Q: What does DFT-HSE06 give for Bi_P in ordered Ga0.25Al0.75P (P-43m) (chemically ordered alloy)?
A: The ZPL position for electron capture by a center of charge +1 is 2.12 eV, the lattice reorganization energy λ (e⁻ capture, initial q = +1) is 0.33 eV, the mean phonon energy E_ph for capture of an electron by the +1 charge state is 31 meV, the lower limit of the Huang-Rhys parameter for electron capture at q = +1 is 10.6, the classical electron capture barrier ΔE_b (initial charge +1) is 2.38 eV and the free-to-bound emission peak (radiative electron capture, initial q = +1) is 1.79 eV.